HSE06 gives Cs₃Cl₂Br (P3̄m1) a formation energy of -2.05 eV per atom.
PET-OMat-S (machine-learned potential) predicts that Ag5Al4 (I4/mmm) has a formation energy of -0.05 eV per atom.
rMS-RPBEl gives Mo2SeTe3 (C2/m) (remark: doubtful: it includes the strain energy of another functional's geometry) a formation energy of -0.35 eV per atom.
HSE06 gives La₃GeN (P4/mbm) (remark: doubtful: it includes the strain energy of another functional's geometry) a formation energy of -0.98 eV per atom.